First-principles data

Compound  Symmetry  Case  Theory  Energy of formation [eV per atom]
Th$_{6}$O$_{3}$N$_{3}$Te$_{8}$  P$\bar{4}$m2  without spin polarization  r²SCAN+rVV10  -2.03
RbMnH$_{3}$  Pm$\bar{3}$m  -  r²SCAN+rVV10  -0.15
GdAu$_{5}$Cd  I$\bar{4}$m2  -  r2SCAN  -0.47
As$_{2}$Se$_{2}$S  R$\bar{3}$m  -  r²SCAN+rVV10  -0.11
scheelite-type RbIO$_{4}$  -  -  rev-vdW-DF2  -0.77
YAuIn  P$\bar{6}$2m  without spin polarization  r2SCAN  -0.87
BaZn$_{2}$BiAs  Pnma  -  r2SCAN  -0.67
KHf$_{2}$AsSe$_{3}$  P$\bar{1}$  -  r2SCAN  -1.44
TlNbOBr4  P4  -  r²SCAN+rVV10  -1.37
K$_{4}$V$_{2}$O$_{7}$  C2  -  r2SCAN  -2.47
Mg2VPt3  P4/mmm  -  r2SCAN  -0.79
V3Ni6C2  I4/mmm  -  r2SCAN  -0.19
La$_{2}$Ni$_{3}$Ir  R$\bar{3}$m  -  r2SCAN  -0.42
NaGaBr$_{2}$Cl$_{2}$  Fmm2  -  r2SCAN  -1.44
OsVF8  P-1  -  r²SCAN+U  -2.39
ZrTiGe  P4/nmm  without spin polarization  r2SCAN  -0.81